Simulation summary

When the reaction Mo(CH2CHCH2)Cp(CO)2* → Mo(cyclo[CCHCHCHCH])(CH2CHCH2)(CO)2* + H* on Mo(110) precovered with 4.6 H per nm² (1.75 nm² cell) is calculated with r2SCAN+rVV10//rev-vdW-DF2 (remark: the same calculation in rev-vdW-DF2 missed its lab check on clean surfaces' barriers; the barrier may be far too high, as the path may not begin at the reactant's lowest pose), the transition-state energy referenced to the vapor-phase reactant is -4.60 eV and the change in apparent activation energy relative to the clean surface, both measured from the gas phase is 0.04 eV.
We ran r2SCAN+rVV10//rev-vdW-DF2 on the reaction Ru(cymene)(chd)* → Ru(cymene)* + chd* on Ru(0001) precovered with 5.0 H per nm² (1.59 nm² cell, chd: 1,3-cyclohexadiene, cymene: p-cymene) (remark: the same calculation in rev-vdW-DF2 missed its lab check on clean surfaces' barriers; the search may have missed a lower arrangement of the layer; the path may rise further; any barrier to entering the layer is left out; only an estimate, as no saddle converged) and found that its transition-state energy referenced to the vapor-phase reactant is -1.00 eV.
We ran r2SCAN+rVV10//rev-vdW-DF2 on O2* → 2 O* on O-precovered Rh(211) (16.9 O/nm²) (periodic surface cell of 1.07 square nanometres) (remark: the same calculation in rev-vdW-DF2 missed its lab check on clean surfaces' barriers; the layer has a lower arrangement that the search missed; the surface itself rearranges; the energy of spin polarization is rev-vdW-DF2's; may include a further rebuilding of the surface; the layer is metastable; any barrier to entering the layer is left out; the slab's lower magnetic state isn't used) and found that its transition-state energy referenced to the vapor-phase reactant is -1.64 eV.
When the reaction Ir(EtCp)(cod)* → Ir(cyclo[CCH2CH2CHCHCH2CH2CH])(EtCp)* + H* on Ir(111) precovered with 5.6 NH per nm² (1.61 nm² cell, cod: 1,5-cyclooctadiene) is calculated with optB88-vdW//rev-vdW-DF2 (remark: the same calculation in rev-vdW-DF2 missed its lab check on clean surfaces' barriers; the layer has a lower arrangement that the search missed; the layer rearranges into a higher form than its reference, and a lower one may exist; the search may have missed a lower arrangement of the layer; any barrier to entering the layer is left out), the transition-state energy referenced to the vapor-phase reactant is 0.04 eV.